Computed values

## bare a-InGaZnO$_{4}$, surface O atom (bonded to Ga, Zn and In, and to Ti of the adsorbate; 1.7 Å below the adsorbate-free surface's top heavy atom) beside intact adsorbed TiCl4, θ = 0.86 nm⁻²
HSE06 ΔSCF on r²SCAN+rVV10 geometries results
remark: its lab check passed, but had no case like this; one small patch, and a learned potential made the glass
core-level O 1s binding energy (from the vacuum level of the adsorbate-free surface, calibrated to one measured line): 536.47 eV
core-level O 1s binding-energy shift (relative to the substrate's own line): 0.42 eV

## bare Ru(0001), O atom (bonded to 3 Ru of the surface) of reacted N2O (split into N2 (on Ru) and O (on Ru)), coverage 0.99 per nm²
RPBE ΔSCF on r²SCAN+rVV10 geometries results
remark: other products may be lower
core-level O 1s binding energy (from the Fermi level, calibrated to one measured line): 530.45 eV

## α-cristobalite SiO2(101) with 4.9 single silanols per nm², surface O atom (bonded to H and Si, and to La of the adsorbate; 0.1 Å above the adsorbate-free surface's top heavy atom) beside intact adsorbed LaCp3, coverage 0.61 per nm²
PBEsol ΔSCF on r²SCAN+rVV10 geometries results
remark: its lab check passed, but had no case like this
core-level O 1s binding energy (from the vacuum level of the adsorbate-free surface, calibrated to one measured line): 538.66 eV
core-level O 1s binding-energy shift (relative to the substrate's own line): 0.72 eV

## surface-hydroxylated m-HfO$_{2}$(-111) (2.3 OH_t and 2.3 OH_br per nm²), surface O atom (bonded to 2 Hf, and to Hf of the adsorbate; 0.6 Å below the adsorbate-free surface's top heavy atom) beside the adsorbed product of the step (O)2Hf(NMe2)2* + H2O → (O)2Hf(NMe2)(OH)* + HNMe2 (earlier: Hf(NMe2)4 binds at O-H and loses NMe2 as HNMe2, then the grafted group loses NMe2 as HNMe2 to another O-H), θ = 0.76 nm⁻²
HSE06 ΔSCF on r²SCAN+rVV10 geometries results
remark: its lab check passed, but had no case like this; the product may have lower forms
core-level O 1s binding energy (from the vacuum level of the adsorbate-free surface, calibrated to one measured line): 535.32 eV
core-level O 1s binding-energy shift (relative to the substrate's own line): 0.12 eV

## monoclinic HfO$_{2}$(010) sandwiched between TiN(001) electrodes, O atom (bonded to 2 Hf at 1.96 to 1.99 Å and 1 Ti at 2.06 Å; 2.0 Å into the monoclinic HfO2(010) from the electrode's outer plane) in a stack
r²SCAN ΔSCF results
remark: atoms' shifts narrowly missed their lab check; one small model of the interface; the stack has a lower, rebuilt form; the oxide's binding energies are probably too high
core-level O 1s binding energy (from the Fermi level, calibrated to one measured line): 531.02 eV

## amorphous SiO2 on rutile SnO2(101), mean line of the regular O atoms inside the amorphous SiO2 in a stack
r²SCAN ΔSCF on HSE06 geometries results
remark: one small model of the interface; includes this model's interface dipole
core-level O 1s binding energy (from the valence band maximum of rutile SnO2, calibrated to one measured line): 529.69 eV

## clean (110)-oriented NiAl surface, O atom (bonded to C; O-C 1.14 Å; one of 2 alike) of intact adsorbed Ni(CO)4, θ = 1.08 nm⁻²
PBEsol ΔSCF on r²SCAN+rVV10 geometries results
remark: its lab check passed, but had no case like this; partly dissociated, with a bond stretched by over 18%; at best metastable, as a reacted form is lower
core-level O 1s binding energy (from the Fermi level, calibrated to one measured line): 533.10 eV

## bare NiSi(010), in the setting Pnma, whose b is the shortest axis, O atom (bonded to C; O-C 1.14 Å; one of 2 alike) of intact adsorbed Co(CO)3(NO), coverage 0.89 per nm²
r²SCAN ΔSCF on r²SCAN+rVV10 geometries results
remark: its lab check passed, but had no case like this; the thin slab distorts; the surface is metastable, as it has a lower form; partly dissociated, with a bond stretched by over 18%; a bond of the surface opens
core-level O 1s binding energy (from the Fermi level, calibrated to one measured line): 532.72 eV

## OH-terminated amorphous Al$_{2}$O$_{3}$ (7.2 OH nm⁻²), surface O atom (bonded to H and 2 Al; donating an H bond to O; 3.1 Å below the adsorbate-free surface's top heavy atom) beside intact adsorbed NH, θ = 0.90 nm⁻²
PBEsol ΔSCF on r²SCAN+rVV10 geometries results
remark: one small patch, and a learned potential made the glass; the surface is metastable, as it has a lower form; at best metastable, as a reacted form is lower; a bond of the surface opens
core-level O 1s binding energy (from the vacuum level of the adsorbate-free surface, calibrated to one measured line): 537.01 eV
core-level O 1s binding-energy shift (relative to the substrate's own line): 0.97 eV

## half-monolayer (2×1) phase of O in triply coordinated sites on Mo(110), surface O atom (bonded to 3 Mo, and to Hf of the adsorbate; 0.1 Å above the adsorbate-free surface's top heavy atom; one of 2 alike) beside intact adsorbed Hf(OMe)4, θ = 0.89 nm⁻²
r²SCAN ΔSCF on r²SCAN+rVV10 geometries results
remark: its lab check passed, but had no case like this
core-level O 1s binding energy (from the Fermi level, calibrated to one measured line): 530.60 eV

## Ir(111), with a quarter layer of O in fcc hollows (2×2), O atom (in C2F3O2; bonded to C, and to Ir of the surface; one of 2 alike) of reacted CF3COOH (split into C2F3O2 (on Ir) and H (on O)), coverage 0.98 per nm²
RPBE ΔSCF on r²SCAN+rVV10 geometries results
remark: its lab check passed, but had no case like this; other products may be lower
core-level O 1s binding energy (from the Fermi level, calibrated to one measured line): 531.76 eV

## gaseous trichlorooxovanadium (VOCl3), O atom (bonded to V), isolated molecule
HSE06 ΔSCF on r²SCAN+rVV10 geometries results
remark: its lab check passed, but lacked some of these elements
core-level O 1s binding energy (from the vacuum level, calibrated to one measured line): 538.59 eV
core-level O 1s binding-energy shift (relative to O bonded to 2 H in gaseous H2O): -1.31 eV